NiV2Se4 (P-3m1) was studied in r²SCAN+rVV10, where its compression modulus equals 48 GPa.

Mo8 Ta1 (I4/mmm) was studied in r²SCAN, where its compression modulus equals 266 GPa.

Ir1 O6 Sb1 Zn1 (P4_2nm) was studied in r²SCAN, where its compression modulus equals 211 GPa.

Within r²SCAN, Cu1 O5 Rh1 Sr2 (Cmc2_1) is found to have a compression modulus of 100 GPa.

Within r²SCAN, Ag1 Au1 Zr2 (Pmma) is found to have a compression modulus of 127 GPa.

Zr3SnC2 (P63/mmc) was studied in r²SCAN, where its compression modulus equals 158 GPa.

Within r²SCAN, Ga2 Ti3 V1 (P-3m1) is found to have a compression modulus of 125 GPa.

Within r²SCAN, Ni1 Pt1 Rh1 V1 (I-4m2) is found to have a compression modulus of 247 GPa.